Calculated properties

r2SCAN+rVV10 gives orthorhombic molybdenum difluoride dioxide (MoO$_{2}$F$_{2}$) [Fmm2] a density of 4.37 g cm⁻³, a signed distance to the hull of all other phases (positive above) of -32 meV/atom and a crystal binding energy relative to isolated atoms of 5.15 eV per atom. In experiments on MoO2F2 (phase not stated), the density is 3.494 g/cm³ (298 K).
r2SCAN with spin-orbit coupling gives orthorhombic MgAg$_{2}$Te$_{2}$ [Fdd2] a valence-band-edge valley splitting calculated with r²SCAN of 0.000 meV.
hybrid DFT (HSE06) gives BeCdSn2P4 [I-4] a calculated bandgap of 1.61 eV.
DFT (r2SCAN) predicts that orthorhombic NbSc$_{2}$C$_{3}$ [Immm] has a heat of formation of -0.62 eV per atom.
DFT (r2SCAN) gives orthorhombic Ir$_{2}$PtTeSe$_{5}$ [Pnma] (temperature: 300) a max. principal κ$_{L}$ (300 K, BTE, r2SCAN) of 30.91 W/m-K, an average LTC at room temperature excluding isotope scattering, from r2SCAN Boltzmann transport calculations of 15.17 W/m-K, a four-phonon scattering rate of heat-carrying phonons normalized to their total rate at room temperature (Boltzmann equation, r2SCAN functional) of 3.8 %, a Λ at κ$_{cum}$/κ$_{L}$ = 0.5 (r2SCAN phonon BTE, 300 K) of 86.0 nm, an a-axis lattice thermal conductivity at room temperature (r2SCAN, phonon BTE) of 7.79 W/m-K and a b-axis κ$_{l}$ at room temperature obtained by solving the BTE with the r²SCAN functional of 30.91 W/m-K.
r2SCAN+D4 gives rhombohedral Mo$_{2}$W$_{2}$P$_{3}$Te$_{2}$ [R3m] a magnetic moment of 0.00 μB per atom.
DFT (PBEsol) gives trigonal SnSb$_{2}$ [P$\bar{3}$m1] a density of 7.08 g cm⁻³, a signed distance to the hull of all other phases (positive above) of 28 meV/atom and a N(E$_{F}$) of 0.54 per eV per atom.
hybrid DFT (HSE06) predicts that HgGa₂SiP₄ [Pmn2₁] has a calculated bandgap of 2.08 eV.
DFT (r2SCAN) predicts that orthorhombic Al$_{3}$ZnGeN$_{5}$ [C222$_{1}$] has a heat of formation of -1.08 eV per atom.
DFT (PBEsol) gives Ru4Pd2Ag7Zn2Ge2Si [P4/mmm] an atomic volume of 14.7 Å3/atom.
DFT (r2SCAN) predicts that cubic AgIrLi$_{2}$ [Fm$\bar{3}$m] has an atomic volume of 13.1 Å3/atom.
DFT (PBEsol) predicts that rhombohedral HfThN$_{2}$ [R$\bar{3}$m] has a modulus of rigidity (G) of 144 GPa and a Young's modulus of 355 GPa.
Boltzmann equation in r2SCAN predicts that orthorhombic GeRuO$_{4}$ [Cmmm] (temperature: 300) has a mean ratio of phonon line width to phonon frequency at room temperature (DFT-BTE, r2SCAN) of 0.84 % and a relative coherence contribution to the lattice thermal conductivity at room temperature (BTE, r2SCAN) of 0.51 %.
DFT (r2SCAN) gives cubic rubidium molybdate (Rb$_{2}$MoO$_{4}$) [Fd$\bar{3}$m] a density of 4.01 g cm⁻³, a signed distance to the hull of all other phases (positive above) of 64 meV/atom and a crystal binding energy relative to isolated atoms of 4.85 eV per atom. Experimentally, Rb2MoO4 (C2/m) has a density of 3.85 g/cm³.
r2SCAN+rVV10 gives BiSbS4 [C2/m] a heat of formation of -0.30 eV per atom.
DFT (PBEsol) gives monoclinic HgBa$_{4}$Si [P2$_{1}$/m] an ω$_{ln}$ of 5.2 meV, a London penetration depth λ$_{L}$ in the clean limit of 147 nm, a ξ$_{0}$ (clean limit) of 97 nm, a relative width of the superconducting gap distribution on the Fermi surface of 44 % and an electron–phonon coupling constant times mean square phonon energy of 41 meV².
r2SCAN+rVV10 predicts that rhombohedral Pr$_{2}$Sr$_{2}$As$_{3}$Br [R$\bar{3}$m] has an atomic volume of 30.0 Å3/atom.
r2SCAN with the gap of HSE06, with independent particles gives trigonal Zn$_{2}$CaOS$_{2}$ [P3m1] a 193 nm k value of the film of 1.19 and a film refractive index at 193 nm of 3.08.
strained cells' levels (r2SCAN, without spin-orbit coupling) gives rhombohedral Bi$_{2}$Sn$_{2}$Ca$_{7}$ [R$\bar{3}$m] (temperature: 900, bands: hse06, carriers: holes, doping: 19) a deformation potential constant for holes of 2.3 eV.
r2SCAN+rVV10 predicts that rhombohedral Bi$_{2}$Mg [R$\bar{3}$m] (spin-paired calculation) has a heat of formation of -0.01 eV per atom.
DFT (r2SCAN) predicts that monoclinic Pd$_{5}$B [P2$_{1}$/c] has a modulus of rigidity (G) of 44 GPa and a Young's modulus of 121 GPa.
DFT (r2SCAN) gives monoclinic Fe$_{3}$CrSi$_{4}$ [P2$_{1}$] a heat of formation of -0.24 eV per atom.
r2SCAN+U predicts that rhombohedral Mn$_{3}$Be$_{2}$O$_{8}$ [R$\bar{3}$m] has an incompressibility of 176 GPa.
DFT (r2SCAN) gives orthorhombic Ho$_{4}$CSe$_{3}$ [Cmmm] a density of 8.73 g cm⁻³, a signed distance to the hull of all other phases (positive above) of 0 meV/atom and a N(E$_{F}$) of 0.27 per eV per atom.
r2SCAN+rVV10 gives rhombohedral AlCoSe$_{3}$ [R3m] an atomic volume of 20.7 Å3/atom.
phonons at Γ and the response to a field (r2SCAN+rVV10) gives tetragonal In$_{2}$TlRbSe$_{4}$ [I422] (temperature: 600, bands: hse06, carriers: electrons, doping: 19) a relative permittivity ε$_{r}$ (static, AMSET input) of 21.0 and an effective phonon energy for polar optical scattering of 10 meV.
hybrid DFT (HSE06) predicts that FeSn2GeS4 [P1] has a calculated smallest valence-to-conduction band separation at the same k-point of 2.42 eV.
r2SCAN+rVV10 predicts that orthorhombic In$_{6}$Rb$_{2}$As$_{4}$Se [Fmm2] has a density of 5.24 g cm⁻³, a signed distance to the hull of all other phases (positive above) of 56 meV/atom and a crystal binding energy relative to isolated atoms of 2.97 eV per atom.
phonons alone in r2SCAN, at 300 K gives MgCd [Pmma] (spin-orbit: if heavy) an electron-phonon resistivity ρ$_{e}$-ph at room temperature of 6.46 μΩ·cm and a r2SCAN electron mean free path at room temperature, including any spin-orbit correction of 21.6 nm.
hybrid DFT (HSE06) predicts that hexagonal Ta$_{3}$LaO$_{6}$ [P6$_{3}$/mcm] has a static ε$_{r}$ of 13.2.
a learned potential, on a structure that the potential relaxed and DFT didn't predicts that YCo2Ge [Pnma] has a volume of the MLFF-optimized structure without DFT optimization of 15.60 Å3/atom, a MLIP formation energy (MLIP-relaxed structure, no DFT relaxation) of -0.406 eV per atom and a ML-potential decomposition energy (negative if stable, structure relaxed by the potential and not by DFT) of 134 meV/atom.
hybrid DFT (HSE06) predicts that tetragonal Ga$_{2}$SbP [I$\bar{4}$2d] has a calculated bandgap of 1.58 eV.